## O(Hf)3 dangling-bond defect near the a-HfO$_{2}$/ML-WS$_{2}$ interface, 1.8 Å into the amorphous HfO2 from interface 1, total charge 0, reaction: O-H + H′2 → O-H′ + HH′
r2SCAN+rVV10 results
remark: one path at one site in one model; an end point may not be fully relaxed; more than one step, with one saddle converged; not checked against measurements
energy of the transition state relative to the neutral passivated site alone and H2 in the gas: 1.01 eV